Calculated properties

A nanosheet of WReSeS3 was studied in r2SCAN+rVV10, where its E_form equals -0.55 eV atom⁻¹.